{"formula": "fluorinated (-111) face of monoclinic-phase HfO2 carrying 18.3 fluorine atoms per square nanometer", "case": "surface Hf atom (bonded to 4 F and 4 O; 2.2 Å below the adsorbate-free surface's top heavy atom) beside intact adsorbed Mo(CO)6, θ = 0.76 nm⁻²", "xc": "r2SCAN on r2SCAN+rVV10 geometries", "remark": "the surface is metastable, as it has a lower form; a bond of the surface opens; less sure, as electrons probably drifted into a level that the hole pulls down", "Bader charge of Hf (with the core hole, counting its charge) [e]": 2.89}